| crystal | symmetry | case | method | remark | result |
|---|---|---|---|---|---|
| Mg₃CdTe₄ | #215 | substitutional platinum impurity at the magnesium site (Pt(Mg)), ordered alloy, Pt and Mg chemical potentials of 0 and 0 eV, respectively, referenced to the pure elements | r2SCAN+rVV10 with HSE06 band edges | not checked against measurements | formation energy with Fermi level at valence band top (charge +2) 2.72 eV; formation energy with Fermi level at valence band top (charge +1) 2.83 eV; formation energy with Fermi level at valence band top (charge 0) 3.50 eV; formation energy with Fermi level at valence band top (charge -1) 5.17 eV; formation energy with Fermi level at valence band top (charge -2) 7.67 eV; formation energy with Fermi level in mid gap 3.50 eV |
| ZrSiO4 | I41/amd | C on Zr's site, with the pure elements as reservoirs | hybrid DFT (HSE06) | a hybrid suits this metal reservoir poorly; not checked against measurements | formation energy with Fermi level at valence band top (charge -3) 27.90 eV |